DFT results

diamond cubic Si (space group Fd-3m), Ga on Si's site next to a vacancy of Si, charge 0, spin 1/2, about Cs symmetry, nucleus: Si with 4 Si at 2.35 to 2.37 Å, 5.95 Å from the atom with the most spin, mean of 2 alike; DFT-HSE06 (remark: the isotropic part lacks core polarization); smallest-magnitude principal value of the ²⁹Si hyperfine tensor -12.4 MHz; ²⁹Si A-tensor principal component of second-largest magnitude -12.8 MHz; largest-magnitude principal value of the ²⁹Si hyperfine tensor -22.1 MHz